First-principles data

When N on O's site next to N on O's site in monoclinic HfO2 [P21/c] (on the O site with 3 Hf neighbours at a mean 2.08 Å and the O site with 3 Hf neighbours at a mean 2.08 Å, net spin 1 μB at charge +3 and 2 μB at charge +2, in a metastable form at charge +2) is calculated with DD-r2SCAN (remark: it has rearranged away from the named sites; such values missed their lab check), the emission width at 0 K (electron capture at charge +3) is 0.55 eV.
We ran r²SCAN on Si at the coincidence interface of Ir(111) with N-terminated wurtzite AlN(000-1) (most stable interstitial site, one solute atom per 0.77 nm², matched at 4:3 surface cells, rotated by 30°, AlN strained by 1% and 1%) (remark: not checked against measurements; an idealized interface, with no sites tried inside the AlN) and found that its segregation energy from a substitutional site in bulk Ir (negative if bound) is -1.15 eV.
We ran r2SCAN with semicore states on an In atom (bonded to 6 O at 2.11 to 2.39 Å) in a-In-Ga-O (cation ratio In:Ga = 2:1) (pristine, quenched model 5) (remark: such values missed their lab check, which had only other elements; a learned potential made the glass) and found that its quadrupole coupling C_Q of ¹¹⁵In is -165 MHz.
When gaseous Sc(NMe2)3 (name: tris(dimethylamido)scandium) is calculated with ωB97M-V without VV10//ωB97X-D3(BJ) (remark: not checked against measurements), the mean static electronic polarizability is 21.8 Å³.